First-principles data

rev-vdW-DF2 run on adsorbed CHCHCHCHCHCHCCH on Cu(111) finished: nearest-neighbour C_ads–Cu_surf distance = 1.99 angstrom, longest C-C bond length in the adsorbate = 1.44 angstrom